{"formula": "Ru(cymene)(chd) adsorbed on Ru(10-15) precovered with 5.9 CO per nm²", "case": "1.69 nm² cell, chd: 1,3-cyclohexadiene, cymene: p-cymene", "xc": "optB88-vdW//rev-vdW-DF2", "remark": "the same calculation in rev-vdW-DF2 missed its lab check on clean surfaces; an adsorbate's ring lies on the surface, and has nearly left its metal", "adsorbate binding energy (negative = attractive) [eV]": -4.25, "ΔE_ads relative to the clean surface (positive = weaker adsorption) [eV]": 1.25}